When trigonal PaNaKCl6 (No. 163) is calculated with HSE, the calculated band gap Eg is 3.48 eV. We ran r²SCAN on trigonal Pd9Ca3GeB2 (No. 164) and found that its Pd 4d PDOS per atom integrated over occupied states is 9.4, its occupied Pd 4d band center relative to the Fermi level is -3.26 eV, its Ge 4s PDOS per atom integrated over occupied states is 1.4, its occupied Ge 4s band center relative to the Fermi level is -9.31 eV, its Ge 4p PDOS per atom integrated over occupied states is 3.2 and its occupied Ge 4p band center relative to the Fermi level is -3.22 eV. When tetragonal Ga4CuRh5 (No. 123) is calculated with r²SCAN, the average volume of rhodium atoms by Bader partitioning is 16.1 Å³, the average volume of copper atoms by Bader partitioning is 10.8 Å³ and the average volume of gallium atoms by Bader partitioning is 10.6 Å³. We ran r²SCAN on orthorhombic Ga5Cu5Y2 (No. 47) and found that its Ga 4p PDOS per atom integrated over occupied states is 2.5 and its occupied Ga 4p band center relative to the Fermi level is -3.70 eV.